Computed values

[r²SCAN shifted to the HSE06 gap with spin–orbit coupling] rhombohedral lead phosphate: n_o(589 nm) = 2.16, refractive index n_c at 589 nm = 2.13 [experimental value: Pb3(PO4)2 (hexagonal): refractive index = 1.97 (at 589 nm, in the basal plane), refractive index = 1.936 (at 589 nm, along c)]
[r²SCAN shifted to the HSE06 gap] H6LiNa2Rh (space group No. 164): n_o(589 nm) = 1.83, refractive index n_c at 589 nm = 1.89
[r²SCAN shifted to the HSE06 gap] Eu2B5O9(OH)·H2O (space group No. 1): n (λ = 589 nm, E at 55° to b) = 1.67, refractive index at 589 nm at 42° to the c axis = 1.68, refractive index at 589 nm in a direction 25° from the a axis = 1.70
[r²SCAN shifted to the HSE06 gap] AsNaO5Ti (space group No. 14): refractive index along a* (λ = 589 nm) = 1.86, b-axis refractive index at 589 nm = 1.89, refractive index n_c at 589 nm = 2.10
[r²SCAN shifted to the HSE06 gap] schuetteite (basic mercuric sulfate) (space group No. 144): n_o(589 nm) = 2.11, refractive index n_c at 589 nm = 1.93
[r²SCAN+rVV10 shifted to the HSE06 gap] Bi2Cl9KRb2 (space group No. 150): n_o(589 nm) = 1.92, refractive index n_c at 589 nm = 1.93
[r²SCAN+rVV10 shifted to the HSE06 gap] Br8K2Sn3 (space group No. 12): refractive index along the a axis at 589 nm = 2.12, b-axis refractive index at 589 nm = 2.13, refractive index along c* at a wavelength of 589 nm = 2.14
[r²SCAN shifted to the HSE06 gap] GaH2NpO6 (space group No. 2): n (λ = 589 nm, E at 53° to b) = 1.85, refractive index at 589 nm in a direction 18° from the a axis = 2.25, refractive index at 589 nm at 3° to the c axis = 2.29
[r²SCAN shifted to the HSE06 gap] Bi4Pd4Zr3 (space group No. 121): n_o(589 nm) = 5.40, refractive index n_c at 589 nm = 4.25
[r²SCAN shifted to the HSE06 gap] BCsS4Zr (space group No. 11): n (λ = 589 nm, E nearly ⊥ ab) = 2.44, refractive index at 589 nm in a direction 8° from the a axis = 2.69, b-axis refractive index at 589 nm = 2.72
[r²SCAN+rVV10 shifted to the HSE06 gap] Ag2S4SiTe (space group No. 1): n (λ = 589 nm, E at 47° to b) = 2.99, refractive index at 589 nm in a direction 37° from the a axis = 4.11, n (λ = 589 nm, E at 51° to b) = 4.94
[r²SCAN+rVV10 shifted to the HSE06 gap] C18H17IO3 (space group No. 4): b-axis refractive index at 589 nm = 1.72, refractive index at 589 nm in a direction 40° from the a axis = 1.79, refractive index at 589 nm at 38° to the c axis = 2.01
[r²SCAN shifted to the HSE06 gap] Ca4O20Si4Sn3Ti (space group No. 2): refractive index at 589 nm in a direction 25° from the a axis = 1.78, refractive index at 589 nm at 33° to the c axis = 1.80, n (λ = 589 nm, E at 14° to b) = 1.83
[r²SCAN shifted to the HSE06 gap] CrNaO4Tl (space group No. 11): refractive index at 589 nm in a direction 9° from the a axis = 2.06, b-axis refractive index at 589 nm = 2.11, n (λ = 589 nm, E nearly ⊥ ab) = 2.15
[r²SCAN+rVV10 shifted to the HSE06 gap] C3H10ClN3S (space group No. 2): refractive index at 589 nm at 38° to the c axis = 1.64, n (λ = 589 nm, E at 25° to b) = 1.66, refractive index at 589 nm in a direction 29° from the a axis = 1.95
[r²SCAN+U shifted to the HSE06 gap] Mn2Cm3Sb3O14 (space group No. 166): n_o(589 nm) = 2.08, refractive index n_c at 589 nm = 2.09
[r²SCAN+rVV10 shifted to the HSE06 gap] Ba2MnS3 (space group Cmcm): refractive index along the a axis at 589 nm = 2.33, b-axis refractive index at 589 nm = 2.23, refractive index n_c at 589 nm = 2.28
[r²SCAN shifted to the HSE06 gap with spin–orbit coupling] TlC3H2Se (space group No. 2): refractive index at 589 nm at 38° to the c axis = 2.87, refractive index at 589 nm in a direction 17° from the a axis = 3.06, n (λ = 589 nm, E at 23° to b) = 3.16
[r²SCAN+U+rVV10 shifted to the HSE06 gap] Mo3SeCl7 (space group P3m1): n_o(589 nm) = 2.46, refractive index n_c at 589 nm = 2.29
[r²SCAN+rVV10 shifted to the HSE06 gap] Cs2Cd2Te2S (space group C2/m): refractive index at 589 nm at 18° to the c axis = 2.45, refractive index at 589 nm in a direction 13° from the a axis = 2.48, b-axis refractive index at 589 nm = 2.62
[r²SCAN shifted to the HSE06 gap] Bi2CdO2Se2 (space group No. 137): n_o(589 nm) = 3.52, refractive index n_c at 589 nm = 3.09
[r²SCAN+rVV10 shifted to the HSE06 gap] AsPRb6 (space group No. 187): n_o(589 nm) = 1.74, refractive index n_c at 589 nm = 2.89
[r²SCAN+U shifted to the HSE06 gap] MgMn3TiO8 (space group C2/m): refractive index along c* at a wavelength of 589 nm = 2.09, refractive index along the a axis at 589 nm = 2.33, b-axis refractive index at 589 nm = 2.38
[r²SCAN+rVV10 shifted to the HSE06 gap] chromium trioxide (space group No. 15): refractive index at 589 nm at 3° to the c axis = 2.19, principal refractive index at 589 nm (axis close to the bc-plane normal) = 2.29, b-axis refractive index at 589 nm = 2.32 [experimental value: CrO3 (Ama2): refractive index = 1.722 (film, at 248 nm)]